Li₂HgPbO₄ (I4̄2m, #121) by DFT (r2SCAN) (remark: doubtful: it relaxed to a cell whose proportions differ from the given one's by over 8%) => me* 0.21 m_0
CsRbInGaO₄ (I4̄, #82), at p = 3 GPa by DD-r²SCANH+SOC => calculated band-gap energy 5.51 eV
ordered Hg₀.₂Zn₀.₈Te (P3m1, #156) by MACE-MPA-0 (machine-learned potential) => lowest zone-centre optic mode frequency (negative when imaginary) 14.56 cm^-1
Mg4GeSe2S3 (Cm) by TASK => me* 0.14 m_0
In₂S₂Se (I4₁md, #109) by DFT (r2SCAN) (remark: without LO-TO splitting) => ω_max(Γ) 348 cm^-1
Pd₃Ag (Pmm2, #25) by MS-PBEl => average DOS within approximately ±0.2 eV of the Fermi level 1.315 states/eV per atom, mean Fermi speed 2.660 10⁵ m/s
SrCaSn₂TeS₃ (Pm, #6) by hybrid DFT (HSE06) => hole effective mass (harmonic mean over directions) 0.482 m_0, ΔE_mix vs. P2/m SrCaSn₂Te₄ and P2/m SrCaSn₂S₄ 25.91 meV atom⁻¹
SrNi2In2 (I4/mmm) by hybrid DFT (HSE06) => average DOS within approximately ±0.2 eV of the Fermi level 0.511 states/eV per atom, VRH shear modulus G 23.47 GPa, VRH Young's modulus 63.25 GPa, second-order elastic constant C11 98.42 GPa, second-order elastic constant C12 49.07 GPa, second-order elastic constant C13 58.65 GPa
CsMgAs (C2/m) by DFT (PBEsol) => lowest zone-centre optic mode frequency (negative when imaginary) 44.26 cm^-1
ordered InP₀.₂₅Sb₀.₇₅ (R3m, #160) by OFR2 => average DOS within approximately ±0.2 eV of the Fermi level 0.046 states/eV per atom
Ti₂Ir₂BiSb (P4̄m2, #115) by hybrid DFT (HSE06) (remark: without LO-TO splitting) => ω_max(Γ) 277 cm^-1
BaCu₂Bi₂ (P4/nmm, #129) by DFT (r2SCAN) => average volume per atom 25.6 Å3/atom